First-principles data

Q: What does DFT (r2SCAN) give for TaNiB in Pnma?
A: The plasma frequency ωp is 1.14 eV, the square root of the mean-square Fermi velocity is 2.80 ×10⁵ m/s, the interconnect figure of merit ρλ is 112 ×10⁻¹⁶ Ω m², the lowest Drude plasma frequency is 1.01 eV, the largest principal value of ωp is 1.24 eV and the ρλ along the most favorable axis is 91.8 ×10⁻¹⁶ Ω m².

Q: What does DFT (r2SCAN) give for PdCu5Al6 in Cmmm?
A: The plasma frequency ωp is 5.31 eV, the square root of the mean-square Fermi velocity is 8.41 ×10⁵ m/s, the interconnect figure of merit ρλ is 16.2 ×10⁻¹⁶ Ω m², the lowest Drude plasma frequency is 4.97 eV, the largest principal value of ωp is 5.53 eV and the ρλ along the most favorable axis is 14.6 ×10⁻¹⁶ Ω m².

Q: What does DFT (r2SCAN) give for La₂Au₃Ga₄Sn in P4̄m2?
A: The plasma frequency ωp is 4.58 eV, the square root of the mean-square Fermi velocity is 6.87 ×10⁵ m/s, the interconnect figure of merit ρλ is 17.6 ×10⁻¹⁶ Ω m², the lowest Drude plasma frequency is 2.88 eV, the largest principal value of ωp is 5.22 eV and the ρλ along the most favorable axis is 13.9 ×10⁻¹⁶ Ω m².

Task: estimate the r2SCAN+rVV10 result for ordered Ba₀.₅Ca₀.₅IrSi in P4mm.
Answer: plasma frequency ωp 2.90 eV, square root of the mean-square Fermi velocity 3.96 ×10⁵ m/s, interconnect figure of merit ρλ 25.1 ×10⁻¹⁶ Ω m², lowest Drude plasma frequency 2.86 eV, largest principal value of ωp 2.98 eV and ρλ along the most favorable axis 24.2 ×10⁻¹⁶ Ω m²